According to r²SCAN+D3(BJ), the (11$\bar{2}$0) Mg$_2$YPd$_4$Al surface in R$\bar{3}$m (film 9.0 angstroms in thickness) has a work function of 3.9 eV. At the PBEsol level, Fr$_3$Cu$_3$Sb$_2$ in R$\bar{3}$m shows a formation energy of -0.1 eV per atom. According to r2SCAN, the (100) surface of Ta4FeCo in I422 (12.1 Å film) has a work function of 3.5 eV. At the r2SCAN level, a neutral S vacancy defect in Ba$_3$OS$_2$ in P$\bar{3}$m1 (24-atom simulation cell) shows a mean outward shift of the defect site's first shell of neighbours of 0.058 Å and a largest shift of a host atom of 0.119 Å. According to r²SCAN+rVV10, the (001) surface of Cu2ZrS3 in C2/m (12.8 Å film) has an electron affinity of 4.2 eV. According to PBEsol+DMFT, NbWPtAl5 in Pmm2 has a largest lasting moment of a d shell in the paramagnet of 0.122 μB, a largest instantaneous moment of a d shell of 1.734 μB and a mass enhancement of the quasiparticles of 1.044. According to HSE06, the (10$\bar{1}$0) Hf$_6$ZnSn$_2$ surface in P$\bar{6}$2m (film 6.6 angstroms in thickness) has a theoretical band gap of 0.0 eV. According to PBEsol, LaAu$_2$Zn$_2$ in I4/mmm has a density of states within about 0.4 eV of the Fermi level of 0.538 states/eV per atom.